Within r2SCAN+rVV10, BaIn₂As₂ (P2/m, monoclinic) is found to have a ratio of bulk to shear moduli (K/G) of 1.57, a longitudinal wave velocity of 3.85 km/s, a transverse acoustic velocity of 2.26 km/s, a Debye-averaged speed of sound of 2.50 km/s, a Debye characteristic temperature of 241 K and a minimum lattice thermal conductivity of 0.49 W/(m·K).